compound, space group, case, method, shear modulus G at small strain [GPa]
FLi, Fm-3m, "in shear on (110) along [1-10], other stresses relaxed", r²SCAN, 47